First-principles data

the (11-20) 4H-ZnS surface (5.7 Å film) was studied in GGA-PBE, where its ionization potential equals 6.20 eV. Experiment gives ZnS (phase not stated) an ionisation energy of 7.5 eV.
Within GGA-PBEsol, the (100) TiCdCu2S4 surface (space group I-42m) (8.2 Å film) is found to have an ionization potential of 6.12 eV.